First-principles data

compound, system, theory, remark, result
Ga2O3 in the amorphous phase, "O atom (neighbours Ga at 1.85 Å (which has 4 O), Ga at 1.88 Å (4 O), Ga at 1.92 Å (4 O); 3.63 Å from the defect) at an O vacancy holding one H (charge 0; as H on metal; the missing O was bonded to 3 Ga; nearest metals Ga at 1.7 Å, Ga at 1.9 Å, Ga at 2.1 Å, Ga at 2.8 Å and Ga at 3.1 Å)", LAK on r2SCAN geometries, a learned potential made the glass; this form is never the stable one in HSE06, spin-up minus spin-down s-electron count in the atomic PAW sphere 0.012 electrons; p component of the local spin magnetization in the PAW sphere 0.055 electrons
amorphous In-Zn oxide (In:Zn = 1:5), "Zn atom (neighbours O at 1.95, 2.02, 2.02 and 2.11 Å; H at 1.69 Å; nearest metal Zn at 2.95 Å; 1.69 Å from the defect) at interstitial H (charge 0; as H on metal; nearest metals Zn at 1.7 Å, Zn at 1.7 Å, Zn at 2.4 Å, Zn at 2.7 Å and Zn at 2.8 Å)", DFT-r2SCAN, a learned potential made the glass; this form is never the stable one in HSE06, spin-up minus spin-down s-electron count in the atomic PAW sphere -0.009 electrons; p component of the local spin magnetization in the PAW sphere -0.005 electrons; d contribution to the atomic spin moment inside the PAW sphere 0.099 electrons